Simulation summary

formula	symmetry	case	functional	remark	result
Ru(0001), with a quarter layer of O in hcp hollows (2×2)	-	Cl atom (bonded to Si, and to Ru of the surface) of intact adsorbed SiCl2, coverage 0.99 per nm²	PBEsol ΔSCF on r2SCAN+rVV10 geometries	not checked against measurements; a bond of the surface opens	Cl 2p3/2 binding energy shift relative to Cl bonded to Si in gas-phase SiCl2 (work function of the adsorbate-free surface added) -2.04 eV
a free-standing (100) film of 6 cation layers cut from rutile (P42/mnm) TiO2	-	2×2 cell, with 3 NH3 taken up on each face per 54 Å² cell	r2SCAN+rVV10	the same calculation in HSE06 missed its lab check; sensitive to the arrangement of H; the k-mesh can miss a band edge	average bulk-referenced IP of the two surfaces 4.84 eV
L12 LaSn3	Pm-3m	-	r2SCAN + Boltzmann transport	this method missed its lab check; the lattice has imaginary phonons at 295 K in one or more functionals	intrinsic (phonon-limited) resistivity ρ at 295 K 26.8 μΩ cm; intrinsic (phonon-limited) resistivity ρ at 373 K 33.7 μΩ cm; intrinsic (phonon-limited) resistivity ρ at 673 K 59.1 μΩ cm
gaseous CoCl2(NCMe)	-	name: (acetonitrile)dichlorocobalt	binary-encounter-Bethe (BEB) theory on Hartree-Fock orbitals with an ωB97M-V threshold	not checked against measurements; Hartree-Fock's electronic state may differ from DFT's	total electron-impact ionization cross section at 10 eV 0.0418 Å²; total electron-impact ionization cross section at 12 eV 0.502 Å²; total electron-impact ionization cross section at 15 eV 2.32 Å²; total electron-impact ionization cross section at 20 eV 5.37 Å²; total electron-impact ionization cross section at 30 eV 9.87 Å²; total electron-impact ionization cross section at 50 eV 13.8 Å²
gas-phase dissociation ZnMe(NCO) → ZnMe + NCO	-	-	PBE0-D3(BJ)//ωB97X-D3(BJ)	not checked against measurements	BDE(0 K) 4.53 eV
AlMe2Cl adsorbed on fluorinated monoclinic ZrO2(001), with 7.5 bridging F per nm²	-	non-dissociative adsorption, θ = 0.93 nm⁻²	r2SCAN+rVV10	-	net atoms-in-molecules (Bader) charge on the adsorbate 0.14 e; ΔE_vac on adsorption 0.40 eV
bulk InF3	R-3c	etch reaction InF3(s) + 3 HCl(g) → InCl3(g) + 3 HF(g)	RPBE//r2SCAN+rVV10	only r2SCAN+rVV10 has a lab check's verdict	energy of the overall reaction per atom removed 0.26 eV
low-density amorphous InGaZnO4 (4.75 g/cm³)	-	Ga atom (bonded to 4 O; 3.53 Å from the defect) at interstitial H (charge +1; as a hydroxyl; nearest metals In at 2.6 Å, In at 2.6 Å, Zn at 2.8 Å, In at 2.8 Å and Zn at 3.0 Å)	r²SCAN	not checked against measurements; a learned potential made the glass; without the cell's charged background, about 0.2 eV higher per unit of positive charge; with the core hole its sign may differ	Ga 1s XPS binding energy shift (initial-state approximation) referenced to the mean of all Ga sites in the defect-free film -0.39 eV; initial-state gallium 1s core-electron binding energy minus that of the same atom without the defect 0.15 eV
N-for-O substitution in amorphous In-Ga oxide with 1 In to every 2 Ga	-	O site with nearest neighbors before doping at 1.90, 1.90, 1.97 Å (Ga) and 2.54 Å (In), E_C − E_F = 0, energies referred to ½N2 and ½O2	HSE	a learned potential made the glass; not checked against measurements, and a related check on crystals missed; one site in one model	energy required to form the defect in charge state +1 5.86 eV; energy required to form the defect in charge state -1 2.92 eV
amorphous Al2O3 film surface with an areal OH density of 7.2/nm²	-	reaction InMe3 → InMe2* + Me* (InMe3 = trimethylindium), 1.11 nm² supercell	optB88-vdW//r2SCAN+rVV10	r2SCAN+rVV10 missed its lab check on barriers; includes a surface proton's move; one patch of a glass that a learned potential made; the slab has a lower form	activation energy E_a referenced to the adsorbed state 0.36 eV
Cu2O(100) with 5.6 bridging OH per nm² (a model of copper's native oxide), carrying the product of Ru(EtCp)2 → C14H17Ru* + H* (by C-H scission, and then H2O leaves to the gas, taking the surface's OH with it)	-	H2 adsorbed, 1.43 nm² cell	rev-vdW-DF2//r2SCAN+rVV10	not checked against measurements; the precursor's own reaction is doubtful; the reference surface relaxed to a lower form	energy change on adsorption of the intact molecule (negative if bound) -0.10 eV
gas-phase dissociation NiCpH → NiCp + H	-	-	PBE0-D3(BJ)//ωB97X-D3(BJ)	not checked against measurements	BDE(0 K) 2.80 eV
initially clean InP(110) after adsorption of 1.4 F atoms per nm²	-	removal of one surface atom as InF(g), 1.47 nm² surface cell	r2SCAN+rVV10	not checked against measurements; an upper bound	minimum removal energy over the sites sampled, any ligands coming from the surface 2.77 eV
H-atom loss on electron ionization of gaseous SiH3(OAc) (products: SiH2(OAc)⁺ + H + 2 e⁻)	-	-	B2GP-PLYP-D3(BJ)//ωB97X-D3(BJ)	not checked against measurements	thermodynamic energy threshold E_thr at 0 K 9.89 eV
amorphous mixed oxide of indium, gallium and zinc in the atomic proportions 4:1:1	-	O atom (bonded to 3 In and 1 Zn at 2.02 to 2.32 Å), defect-free, melt-quenched sample 2	r²SCAN	such values missed their lab check; a learned potential made the glass; the sign means little, as η is near 1	¹⁷O QCC (C_Q) 3.04 MHz; electric field gradient asymmetry parameter 0.90
S + Tc system (two neutral atoms in free space)	-	lowest-lying state found, central collision (b = 0), energy in the centre-of-mass frame	scalar-relativistic r2SCAN	not checked against measurements	r_min(E = 300 eV) 0.784 angstrom; r_min(E = 1000 eV) 0.541 angstrom; r_min(E = 3000 eV) 0.3695 angstrom
amorphous mixed oxide of indium, gallium and zinc in the atomic proportions 1:2:1	-	O atom (bonded to 2 Ga and 2 Zn; to 1 Ga and 3 Zn without the defect; 3.84 Å from the defect) at interstitial H (charge +1; as a hydroxyl; nearest metals Zn at 2.3 Å, Ga at 2.5 Å, In at 2.7 Å, Zn at 2.8 Å and Ga at 3.0 Å)	LAK on r2SCAN geometries	such values missed their lab check; a learned potential made the glass; includes a lasting rearrangement of the glass; the sign means little, as η is near 1	¹⁷O QCC (C_Q) 2.20 MHz
dissociation of an isolated MgClI molecule into MgCl and I⁻ upon capture of a free electron	-	-	PBE0-D3(BJ)//ωB97X-D3(BJ)	not checked against measurements	thermodynamic energy threshold E_thr at 0 K 0.36 eV
cubic Laves phase SrPd2	Fd-3m	structure optimized with r2SCAN	GGA-PBEsol	-	ρ₀λ product (constant mean free path approximation) 23.8 ×10⁻¹⁶ Ω m²
individual Pb atom on free-standing graphene with a pore-6 defect (six atoms of one ring removed), its 6 edge atoms each decorated with a single H	-	-	HSE06+rVV10 on r2SCAN+rVV10 geometries	the same calculation in r2SCAN+rVV10 missed its lab check	binding energy at the most stable site, relative to the free atom (positive = bound) 1.09 eV; transition-state energy relative to the isolated atom, for passage through the sheet 1.00 eV; energy at the most stable site relative to an adatom on the pristine sheet -0.64 eV; ΔE_TS for passing through the sheet (ref. adatom on pristine sheet) 1.46 eV
aqueous complexation of [Ni(H2O)6]²⁺ by C3H10N2 yielding [Ni(C3H10N2)(H2O)4]²⁺ + 2 H2O	-	ligand, in any protonation state: 1,3-diaminopropane	PBE0-D3(BJ)/SMD//B3LYP-D4 with 12 explicit outer waters	the same calculation in ωB97M-V/SMD missed its lab check; the method's mean absolute error on like measurements is 2.2 log units	log stability constant (log₁₀ K) at 25 °C 12.9
CuAu-I ordered InGaAs2	P-4m2	As on In's site, In and Ga in alternate (001) planes (the real alloy is mostly random), charge +2, atom: In with 4 As at 2.61 to 2.68 Å, 4.2 Å from the defect	r²SCAN	-	In Bader charge q (ground state) 0.70 e; In Bader charge variation ΔQ with respect to the perfect lattice -0.01 e
amorphous Al2SiO5	-	reaction Si-O + H2O → Si-OH + H-O of one molecule with one Si-O bond, at one 1.61 Å bond picked for a low product, with the attacked Si bonded to 4 O, and the leaving O to 1 Si and 1 Al at an angle of 113° to the bond	rev-vdW-DF2 on r2SCAN+rVV10 geometries	barely checked against measurements; a learned potential made the glass; other bonds change too; probably about 0.2 eV too low, to judge by coupled cluster on molecules; the search is unsure in glasses with a metal; the highest of 2 saddles; includes the molecule's move from another atom, where it may react more easily; a higher saddle may lie on the way	activation barrier ΔE‡ referenced to the molecule's most stable precursor state at the bond 1.89 eV
wurtzite Al0.67Sc0.33N with B on 4.17% of the cation sites	-	stress-free, one quasi-random Al30Sc16B2N48 cell, uniform polarization reversal through the layered hexagonal structure	LDA	the same calculation in r2SCAN+rVV10 missed its lab check; real films switch at far lower fields	forward-switching intrinsic E_c, from the steepest gradient of the energy–polarization path 11.6 MV/cm; ideal coercive field from the steepest point of the switching energy profile, backward 11.6 MV/cm
Si(100)-(2×1), with one H on each dimer atom	-	surface Si atom (bonded to H and 2 Si, and to In of the adsorbate; 0.1 Å above the adsorbate-free surface's top heavy atom) beside reacted InCl3 (inserted into a surface Si-Si bond), coverage 0.85 per nm²	r2SCAN+rVV10	other products may be lower	Si–H bond length 1.50 angstrom; silicon–silicon bond length 2.35 angstrom; surface–adsorbate Si–In bond length 2.55 angstrom
gas-phase reaction WCl6 + H2O → WCl5(OH) + HCl	-	-	CCSD(T)//PBE0-D3(BJ)	not checked against measurements	reaction enthalpy at 298 K -13.5 kJ/mol
reaction SiF(CH3)2(OSiH3) + HF → SiF2(CH3)2 + SiH3(OH) in aqueous solution	-	solutes in molecular (undissociated) form, 1 M in pure water, implicit solvation only	LC-ωPBE-D3(BJ)/SMD//B3LYP-D4	checked against only a few measurements; the continuum hydrates HF too weakly	reaction free energy at 25 °C -28.6 kJ/mol
reaction Pt(acac)* + H* → Pt* + Hacac* on Pt(111)	-	Hacac: acetylacetone (enol), acac: acetylacetonate	r2SCAN+rVV10//rev-vdW-DF2	the same calculation in rev-vdW-DF2 missed its lab check; the saddle is only one stage's, and another may be higher; DFT didn't follow the whole path	E_a relative to separately adsorbed reactants 0.61 eV
isolated slab with 4 metal-atom layers built from bulk P42/nmc Hf0.5Zr0.5O2 in the (110) orientation	-	Miller indices referred to a 3.6 × 3.6 × 5.2 Å cell, alternating Hf and Zr planes, 2 H2O adsorbed per 26 Å² cell on each surface	HSE06 on r2SCAN+rVV10 geometries	not checked against measurements; sensitive to the arrangement of H; the k-mesh can miss a band edge	electron affinity measured from the bulk E_C to the mean of the two surface vacuum levels 0.67 eV
surface reaction NH3* + Cl* → NH2* + HCl* on the Al-terminated Al3Ti(110) surface	-	-	harmonic transition-state theory on RPBE//rev-vdW-DF2	-	common logarithm of the rate constant of the back reaction in s⁻¹ per site, at 300 °C and unit coverages 7.7
an O vacancy in amorphous In-Ga oxide (In:Ga = 1:1)	-	180-atom sample no. 8, Fermi level at the conduction band minimum, against ½O2	r²SCAN	a learned potential made the glass; not checked against measurements	min. E_f over sites (charge state 0) 2.79 eV
polar orthorhombic (Pca21) ZrO2 with Ba on 3.12% of the cation sites and compensating vacancies on 1.56% of the O sites	-	(111) layer biaxially strained by -2%, one Zr31BaO63 quasirandom cell, no configurational averaging	r²SCAN	not checked against measurements	a 5.260 angstrom; unit-cell parameter b 5.039 angstrom; c-axis lattice constant 5.089 angstrom